Calculated properties

Crystal & Space group & Theory & Remark & E_mix (ref. Ti2ZrMoSe8 and Ti2ZrMoS8, both C2/m) [meV atom⁻¹] \\
\hline
monoclinic Ti2ZrMoSe6S2 & C2, #5 & PET-OMat-S (machine-learned potential) & doubtful: it includes the strain energy of another functional's geometry & -0.283 \\